{"formula": "ThSi2", "sg": "I41/amd", "case": "neutral Th vacancy, 30-atom cell", "xc": "DFT-PBEsol", "DOS near EF (about ±0.4 eV) [states/eV per atom]": 0.658}